SiO$_2$ layer on Si(001) (model no. 3), Si dangling bond (backed by three Si, a model of the Pb1 centre) with added F near the interface, distance from interface 1 into the Si: 1.1 Å by HSE06 hybrid DFT (remark: one site in one model; shallow levels aren't counted; a lower structure may be missing) => thermodynamically stable charge state across the entire band gap of Si 0.00 e